Simulation summary

C5Cl5 (Cm, no. 8) by r²SCAN+rVV10 => lattice energy 77.8 kJ/mol